{"compound": "Cs₂TlBiBr₆", "space_group": "P2₁/c, No. 14", "system": "temperature: 300, bands: hse06, carriers: holes, doping: 19", "method": "strained cells' stresses (r2SCAN+rVV10)", "longitudinal modulus CL as entered in AMSET [GPa]": 23}